DFT-PBEsol predicts that Cd2SeTe (space group P-4m2) (+1% uniaxial strain along [100]) has a lowest ω_opt(Γ) (< 0 if imaginary) of 37.26 cm⁻¹. DFT-PBEsol predicts that teepleite (BClH4Na2O4) has a lowest ω_opt(Γ) (< 0 if imaginary) of 113.5 cm⁻¹, an average high-frequency dielectric constant of 2.453, a zero-frequency electronic refractive index (directional average) of 1.566 and a double refraction (ne − no) of -0.029. Experimentally, it has a refractive index of 1.503 (teepleite, at 589 nm, along c). MACE-MPA-0 (machine-learned potential) gives Ge4Ni3TlY2 (space group P-4m2) a lowest ω_opt(Γ) (< 0 if imaginary) of 14.57 cm⁻¹. SevenNet-0+D3(BJ) (machine-learned potential) gives C2H2N6O4 (space group P21/c) (remark: doubtful: it relaxed to a cell whose proportions differ from the given one's by over 8%) a lowest ω_opt(Γ) (< 0 if imaginary) of 36.96 cm⁻¹. DFT-PBEsol gives Ge6MnNi4 (space group I-42m) a lowest ω_opt(Γ) (< 0 if imaginary) of 33.26 cm⁻¹. DFT-PBEsol gives MnPtNi2 (space group P4/mmm) a lowest ω_opt(Γ) (< 0 if imaginary) of 161.7 cm⁻¹. MACE-MPA-0 (machine-learned potential) gives N5Ti4W (space group I4/mmm) a lowest ω_opt(Γ) (< 0 if imaginary) of 62.12 cm⁻¹. DFT-PBEsol predicts that La2Mo4O15 (space group P21/c) has a lowest ω_opt(Γ) (< 0 if imaginary) of 39.35 cm⁻¹. PET-MAD-S 1.6 (machine-learned potential) gives Ta2Pt3 (space group Immm) a lowest ω_opt(Γ) (< 0 if imaginary) of 65.74 cm⁻¹. N12 gives Ca2CuLiO4 (space group P4/mmm) a lowest ω_opt(Γ) (< 0 if imaginary) of 112.8 cm⁻¹. optB88-vdW predicts that half-Heusler YNiBi (space group F-43m) (-2% biaxial strain in the (001) plane) has a lowest ω_opt(Γ) (< 0 if imaginary) of 144.3 cm⁻¹. PET-OMat-S (machine-learned potential) predicts that AuInSn (space group C2/m) has a lowest ω_opt(Γ) (< 0 if imaginary) of 28.78 cm⁻¹. DFT (LDA) predicts that ordered AlSe0.5S0.5 (space group P-6m2) has a lowest ω_opt(Γ) (< 0 if imaginary) of 24.56 cm⁻¹. PET-OMAD-S+D3(BJ) (machine-learned potential) predicts that CO2 (space group R-3c) (at 4 GPa) has a lowest ω_opt(Γ) (< 0 if imaginary) of 45.95 cm⁻¹. PET-OMat-S (machine-learned potential) predicts that CoNi2Ru (space group Imm2) has a lowest ω_opt(Γ) (< 0 if imaginary) of 142.2 cm⁻¹. Stillinger-Weber (force field) predicts that ordered HgS0.2Te0.8 (space group Imm2) has a lowest ω_opt(Γ) (< 0 if imaginary) of 33.32 cm⁻¹. DFT-PBEsol gives Ba2GeTe3 (space group P-3m1) a lowest ω_opt(Γ) (< 0 if imaginary) of 26.40 cm⁻¹. DFT-PBEsol gives AuGaO2 (space group P63/mmc) a lowest ω_opt(Γ) (< 0 if imaginary) of 50.32 cm⁻¹. PET-MAD-S 1.6 (machine-learned potential) gives AsCs3O2S2 (space group Imm2) a lowest ω_opt(Γ) (< 0 if imaginary) of -43.49 cm⁻¹. PET-OMAD-S (machine-learned potential) gives Ta5Se4 (space group I4/m) a lowest ω_opt(Γ) (< 0 if imaginary) of 78.99 cm⁻¹. SevenNet-0 (machine-learned potential) gives K2NaP (space group P63/mmc) a lowest ω_opt(Γ) (< 0 if imaginary) of 67.20 cm⁻¹. PET-OMat-S (machine-learned potential) gives Ni3Rh3Ti2 (space group R-3m) a lowest ω_opt(Γ) (< 0 if imaginary) of 107.6 cm⁻¹. AM05 predicts that Cd6S2SeTe3 (space group Cm) has a lowest ω_opt(Γ) (< 0 if imaginary) of 28.94 cm⁻¹. DFT-PBEsol predicts that Al2Cu3Mn (space group P4/mmm) (remark: not the ground state) has a lowest ω_opt(Γ) (< 0 if imaginary) of 121.7 cm⁻¹.